DFT (PBE) run on HgSb4S8 (C2/c) finished: static dielectric constant = 111 [experimental value: static permittivity = 105 (livingstonite, along c, 295 K, at 10 GHz, varies 90-125 between specimens)]